## Fe7Ti5O18 in P1
r2SCAN+U+rVV10 results
enthalpy of formation: -2.44 eV per atom

## cubic ordered W$_{0.75}$Mo$_{0.25}$ in #225
r2SCAN meta-GGA results
enthalpy of formation: 0.00 eV per atom